When Cu₃ScY₂ (P4/mmm, #123) is calculated with HSE, the electronic density of states near the Fermi level (within about 0.4 eV) is 0.545 states/eV per atom.
When an arsenic dopant on a selenium site (As_{Se}) (site 1 of 4) in Pt₃SnSe₈ (P3̄m1, #164) (1 in 32) is calculated with r2SCAN+SOC, the electronic density of states near the Fermi level (within about 0.4 eV) is 0.144 states/eV per atom.
When La2Rh4InSn3 (P-4m2) is calculated with GGA-PBEsol, the electronic density of states near the Fermi level (within about 0.4 eV) is 0.703 states/eV per atom.
We ran r²SCAN on a neutral tungsten antisite on the iron site (W_{Fe}) in FeWV₂ (Fm3̄m, #225) (32-atom cell) (remark: doubtful: the average over energy may be far from the value at the Fermi level itself, and can even change the other way) and found that its electronic density of states near the Fermi level (within about 0.4 eV) is 0.567 states/eV per atom.
We ran r2SCAN+D3(BJ)-ATM on IrK₂O₄ (C2/m, #12) and found that its electronic density of states near the Fermi level (within about 0.4 eV) is 0.356 states/eV per atom and its DOS spin polarization near EF is 74.87 %.
When an iridium dopant on a platinum site (Ir_{Pt}) (next to 1 Al, 7 Ni and 4 Pt) in AlNi₅Pt₆ (C2/m, #12) (16.7% Ir) is calculated with r2SCAN+rVV10, the electronic density of states near the Fermi level (within about 0.4 eV) is 0.918 states/eV per atom, the DOS spin polarization near EF is -45.38 %, the net μ_spin per cell is 6.226 μB and the largest atomic spin magnetic moment is 0.976 μB.
We ran r2SCAN-L on SnInCu₆ (P6̄m2, #187) and found that its electronic density of states near the Fermi level (within about 0.4 eV) is 0.292 states/eV per atom.
When a neutral gold antisite on the rhodium site (Au_{Rh}) (site 1 of 2) in AuRh₂La₅ (Fmmm, #69) (32-atom cell) is calculated with HSE, the electronic density of states near the Fermi level (within about 0.4 eV) is 0.897 states/eV per atom.
When CuAu₃La₂ (Pmm2, #25) is calculated with r²SCAN, the electronic density of states near the Fermi level (within about 0.4 eV) is 0.666 states/eV per atom.
When a platinum dopant on an iridium site (Pt_{Ir}) in ZnNiIrTa (I4̄m2, #119) (1 in 8) is calculated with GGA-PBEsol, the electronic density of states near the Fermi level (within about 0.4 eV) is 0.605 states/eV per atom.
We ran r²SCAN on a lithium dopant on a manganese site (Li_{Mn}) in Ni₃Co₃FeMn (Pmmm, #47) (1 in 4) and found that its electronic density of states near the Fermi level (within about 0.4 eV) is 0.714 states/eV per atom, its DOS spin polarization near EF is -60.99 %, its net μ_spin per cell is 52.23 μB and its largest atomic spin magnetic moment is 3.524 μB.
When a neutral Nb vacancy (next to 7 Al, 5 Co and 4 Nb) in NbCoAl (Amm2) (36-atom cell) is calculated with r²SCAN, the electronic density of states near the Fermi level (within about 0.4 eV) is 0.858 states/eV per atom.
When InPt₂Mg (P4/mmm, #123) is calculated with AM05, the electronic density of states near the Fermi level (within about 0.4 eV) is 0.304 states/eV per atom.
We ran r²SCAN on a gold dopant on a copper site (Au_{Cu}) in Cu₃Co₂Ti₃ (P6̄2m, #189) (1 in 9) and found that its electronic density of states near the Fermi level (within about 0.4 eV) is 0.622 states/eV per atom.
We ran GGA-PBEsol on a gallium dopant on a cobalt site (Ga_{Co}) (next to 12 Co) in AlCo₇ (Fm3̄m, #225) (1 in 28) and found that its electronic density of states near the Fermi level (within about 0.4 eV) is 1.363 states/eV per atom, its DOS spin polarization near EF is -52.30 % and its largest atomic spin magnetic moment is 1.531 μB.
We ran LAK on a gold dopant on a ruthenium site (Au_{Ru}) in Al₅RuSc (P4/mmm, #123) (1 in 4) and found that its electronic density of states near the Fermi level (within about 0.4 eV) is 0.298 states/eV per atom.